Computed values

formula; space group; system; method; remark; isotropic hyperfine coupling constant a_iso of ⁴³Ca [MHz]; anisotropic ⁴³Ca hyperfine constant b (A∥ = a + 2b) [MHz]
cubic yttria; Ia-3; Ca–Zr complex (Ca_Y–Zr_Y), charge -1, spin 1/2, on the Y site with 6 O at a mean 2.28 Å and the Y site with 6 O at a mean 2.28 Å, about C1 symmetry, nucleus: Ca with 6 O at 2.35 to 2.44 Å, part of the defect, 3.57 Å from the atom with the most spin; r2SCAN on HSE06 geometries; the isotropic part lacks core polarization; -0.51; -0.04